defect chalcopyrite ZnGa2Se4, -2% biaxial strain in the (001) plane by HSE06@PBE -> theoretical smallest direct gap 2.399 eV; vs experiment: unstrained ZnGa2Se4 (defect chalcopyrite, I-4): band gap 2.2 eV (298 K, approximate)
SnSi7C8 in Pm, +4.5% shear strain between [010] and [100] by GLLB-SC -> mean electron effective mass 0.37 m_e
K2 Nb1 O6 Sb1 in No. 225 by GW (G₀W₀@PBEsol) -> theoretical smallest direct gap 3.604 eV
Mn6SSe4Te in P3m1, on the lattice of Zn6SSe4Te by r2SCAN meta-GGA -> density of states within about 0.4 eV of the Fermi level 0.218 states/eV per atom, spin polarisation near the Fermi level -25.73 %, largest spin moment on one atom 4.426 μB